First-principles data

formula; space group; system; theory; remark; result
bare rutile GeO2(110); -; top Ge atom (originally bonded to 5 O) carrying 3 HCOO (the surface has 3 H on its O atoms), 1.43 nm² cell; r2SCAN+rVV10; "a state may be metastable; sensitive to the slab's thickness"; "Bader charge q of the germanium atom 2.57 e; total Bader charge on the ligands -1.99 e; outward relaxation of the Ge atom 1.73 Å; shortest Ge–surface bond length 1.88 Å; number of surface atoms still bonded to the Ge atom 3"
BiSbTe3; P2/m; Ge substituting for Sb, ordered phase of the alloy; r2SCAN+rVV10; -; Bader charge of the Ge atom in charge state -1 0.43 e